Within r2SCAN+rVV10, α-germanium selenide [#62] (+3% biaxial strain parallel to (001)) is found to have a maximum distance from Se to its first-shell neighbors of 2.594 Å and a relative change in the (001) interplanar spacing of -3.594 %.
Ga1 In3 Se1 Te3 [#8] (+0.75% axial strain in the [010] direction) was studied in r²SCAN, where its maximum distance from Se to its first-shell neighbors equals 3.007 Å and its average transverse strain equals -0.247 %.
Within r2SCAN+D3(BJ), MoSe2 [P21/m] (-2.4% biaxial strain in the (001) plane) is found to have a maximum distance from Se to its first-shell neighbors of 2.608 Å and a relative change in the (001) interplanar spacing of 2.528 %.
Within HSE06, Pb4 S3 Se3 Sn2 [#8] (-0.5% biaxial strain parallel to (100)) is found to have a maximum distance from Se to its first-shell neighbors of 3.223 Å and a relative change in the (100) interplanar spacing of 0.455 %.
titanium triselenide (TiSe$_3$) [#63] (-2.4% biaxial strain parallel to (010)) was studied in r2SCAN+D3(BJ), where its maximum distance from Se to its first-shell neighbors equals 2.853 Å and its relative change in the (010) interplanar spacing equals 0.851 %.
Within HSE06, Mg8 Se1 Te7 [#42] (-0.75% biaxial strain parallel to (100)) is found to have a maximum distance from Se to its first-shell neighbors of 2.609 Å and a relative change in the (100) interplanar spacing of 0.687 %.
Within PBEsol, Ge3 S2 Se1 Sn1 Te1 [#8] (P = 1 GPa) is found to have a maximum distance from Se to its first-shell neighbors of 2.974 Å and a relative volume variation of -2.059 %.
In2 Mg1 Se2 Te2 [#5] (-1.2% biaxial strain parallel to (001)) was studied in HSE06, where its maximum distance from Se to its first-shell neighbors equals 2.615 Å and its relative change in the (001) interplanar spacing equals 0.826 %.
PbBi2Te2Se2 [P2/m] (-1.5% uniaxial strain along [100]) was studied in r2SCAN+rVV10, where its maximum distance from Se to its first-shell neighbors equals 3.265 Å and its average transverse strain equals 0.487 %.
Y4SeTe5 [C2/m] (+2.4% biaxial strain in the (010) plane) was studied in r²SCAN, where its maximum distance from Se to its first-shell neighbors equals 3.198 Å and its relative change in the (010) interplanar spacing equals -1.089 %.
Within r2SCAN+rVV10, Nb2 Re1 Se8 Sn1 [#8] (+1.5% axial strain in the [010] direction) is found to have a maximum distance from Se to its first-shell neighbors of 2.734 Å and an average transverse strain of -0.489 %.
Within HSE06, Al2 S2 Se3 [#8] (+1% axial strain in the [010] direction) is found to have a maximum distance from Se to its first-shell neighbors of 2.826 Å and an average transverse strain of -0.343 %.
Within r2SCAN+D3(BJ), IrSeBr [Pmmn] (at 3 GPa) is found to have a maximum distance from Se to its first-shell neighbors of 2.481 Å and a relative volume variation of -7.321 %.
Within r2SCAN+rVV10, β-SnSe [Cmcm] is found to have a maximum distance from Se to its first-shell neighbors of 3.008 Å.
Cs1 Se3 [#2] (+2.4% axial strain in the [001] direction) was studied in r²SCAN, where its maximum distance from Se to its first-shell neighbors equals 2.390 Å.
scandium(III) selenide (Sc$_2$Se$_3$) [#70] (+1% biaxial strain parallel to (001)) was studied in HSE06, where its maximum distance from Se to its first-shell neighbors equals 2.747 Å and its relative change in the (001) interplanar spacing equals -0.468 %.
Within r2SCAN+D3(BJ), S1 Sb8 Se5 Te6 [#8] (+3% axial strain in the [100] direction) is found to have a maximum distance from Se to its first-shell neighbors of 2.915 Å and an average transverse strain of -0.396 %.
Bi1 S2 Sb3 Se2 Te2 [#6] (-1.2% axial strain in the [100] direction) was studied in HSE06+D3, where its maximum distance from Se to its first-shell neighbors equals 3.063 Å and its average transverse strain equals 0.373 %.
Within r2SCAN+D3(BJ), Pt3 Se8 Ta1 [#12] (P = 8 GPa) is found to have a maximum distance from Se to its first-shell neighbors of 2.571 Å and a relative volume variation of -13.30 %.
Ge3 S1 Se2 [#38] was studied in r2SCAN+rVV10, where its maximum distance from Se to its first-shell neighbors equals 2.756 Å.
La8Pd2Se2S3O [C2/m] (at 1.5 GPa) was studied in r²SCAN, where its maximum distance from Se to its first-shell neighbors equals 3.159 Å and its relative volume variation equals -1.928 %.
Within PBEsol, S1 Se1 U1 [#62] (+1% axial strain in the [100] direction) is found to have a maximum distance from Se to its first-shell neighbors of 3.570 Å and an average transverse strain of -0.330 %.
Within HSE06+D3, Se1 Te1 [#1] (-0.5% axial strain in the [100] direction) is found to have a maximum distance from Se to its first-shell neighbors of 2.591 Å.
TeSe3O [P1] (+3% biaxial strain in the (001) plane) was studied in PBEsol, where its maximum distance from Se to its first-shell neighbors equals 2.826 Å and its relative change in the (001) interplanar spacing equals -1.252 %.